At the r2SCAN+rVV10 level, polar orthorhombic (Pca21) HfO₂ with La on 6.25% of the cation sites and compensating vacancies on 1.56% of the O sites, with the dopants filling adjacent cation planes in turn, normal to the polar phase's b axis (stress-free, Hf30La2O63 cell, single domain, axis 1 the long one and 3 along the polarization as counted from fluorite) shows a clamped-ion piezoelectric coefficient e33 of 0.57 C/m², an e33, ionic part of -2.27 C/m² and a C33 (clamped-ion) of 437 GPa.